- Pt6CuGa2 (P42/mnm): r2SCAN CIE L* 82, CIELAB red-green coordinate a* 1, b* (CIELAB color) 5, C*ab 5
- Cu5 In1 (P-62m, hexagonal): r2SCAN CIE L* 90, CIELAB red-green coordinate a* 1, b* (CIELAB color) 18, C*ab 18
- Hf1 Ru1 Ta2 (Immm, orthorhombic): r2SCAN CIE L* 81, CIELAB red-green coordinate a* 1, b* (CIELAB color) 0.00, C*ab 1
- B2 RhAl (Pm-3m): r2SCAN CIE L* 72, CIELAB red-green coordinate a* 2, b* (CIELAB color) 2, C*ab 3
- C15 GdMg2: r2SCAN CIE L* 79, CIELAB red-green coordinate a* 3, b* (CIELAB color) 7, C*ab 7
- Cr1 Mo1 W4 (P4/mmm, tetragonal): r2SCAN CIE L* 80, CIELAB red-green coordinate a* 1, b* (CIELAB color) -1, C*ab 1
- Cs2 K1 Te3 (Cmcm, orthorhombic): r²SCAN+rVV10 CIE L* 61, CIELAB red-green coordinate a* 12, b* (CIELAB color) 23, C*ab 26
- Sn4Te3Se (Cmmm): r²SCAN+rVV10 CIE L* 88, CIELAB red-green coordinate a* 1, b* (CIELAB color) 2, C*ab 2
- In2 Mg5 Sn2 (C2/m, monoclinic): r2SCAN CIE L* 88, CIELAB red-green coordinate a* 0.00, b* (CIELAB color) -2, C*ab 2
- Cu5 Ge1 (R32, rhombohedral): r2SCAN CIE L* 85, CIELAB red-green coordinate a* 3, b* (CIELAB color) 4, C*ab 5
- Y6Si2TeS3 (C2/m): r2SCAN CIE L* 63, CIELAB red-green coordinate a* 2, b* (CIELAB color) 1, C*ab 2
- Cu1 Hf1 Ni2 (I4/mmm, tetragonal): r2SCAN CIE L* 79, CIELAB red-green coordinate a* 0.00, b* (CIELAB color) 1, C*ab 1